DFT results

[r²SCAN on HSE06 geometries] gallium nitride, As-for-N substitution paired with a Ca-for-Ga substitution, charge +2, spin 1/2, about C1 symmetry, nucleus: N with 1 As at 1.88 Å, 2 Ga at 1.95 to 1.96 Å and 1 Ca at 2.22 Å, 1.88 Å from the atom with the most spin: ¹⁴N quadrupole coupling constant e²qQ/h = 3.86 MHz, spin-up minus spin-down electron count in the atom's Voronoi cell = 0.102 electrons
[r²SCAN on HSE06 geometries] wurtzite AlN (P63mc), Tc on Al's site, charge -2, spin 2, about Cs symmetry, nucleus: N with 4 Al at 1.87 to 1.91 Å, 3.4 Å from the atom with the most spin, mean of 2 alike: ¹⁴N quadrupole coupling constant e²qQ/h = -0.07 MHz, spin-up minus spin-down electron count in the atom's Voronoi cell = 0.034 electrons
[r²SCAN on HSE06 geometries] hexagonal boron nitride, C-for-B substitution paired with a C-for-B substitution, at the measured lattice, charge +1, spin 1/2, about C2v symmetry, nucleus: N with 1 C at 1.39 Å and 2 B at 1.46 to 1.47 Å, 1.39 Å from the atom with the most spin, mean of 2 alike: ¹⁴N quadrupole coupling constant e²qQ/h = 2.53 MHz, spin-up minus spin-down electron count in the atom's Voronoi cell = 0.051 electrons
[r²SCAN on HSE06 geometries] β-silicon nitride (P6₃/m, #176), Al-for-Si substitution paired with an Al-for-Si substitution, charge -1, spin 1/2, about Cs symmetry, nucleus: N with 1 Si at 1.73 Å and 2 Al at 1.87 Å, with the most spin: ¹⁴N quadrupole coupling constant e²qQ/h = 4.66 MHz, spin-up minus spin-down electron count in the atom's Voronoi cell = 0.713 electrons